Calculated properties

## Ca2 Ga1 Mg3 [No. 8]
r2SCAN meta-GGA results
Ga 4s orbital occupancy per atom: 1.7
EF-referenced center of mass of the occupied Ga 4s partial DOS: -5.97 eV
Ga 4p orbital occupancy per atom: 3.8
EF-referenced center of mass of the occupied Ga 4p partial DOS: -1.58 eV

## C1 Hf3 Te1 [No. 63]
r2SCAN meta-GGA results
Te 5p orbital occupancy per atom: 4.2
EF-referenced center of mass of the occupied Te 5p partial DOS: -5.42 eV